Within DFT (r2SCAN), LaRhSi3 in I4mm is found to have an atomic volume of 18.0 Å³ per atom.